Formula; Symmetry; Case; Functional; Substitutional energy [eV]
YScZn6; P4/mmm; Cu substituting for Zn (next to 8 Zn), 1 in 24; PET-MAD-S 1.6 (machine-learned potential); 0.1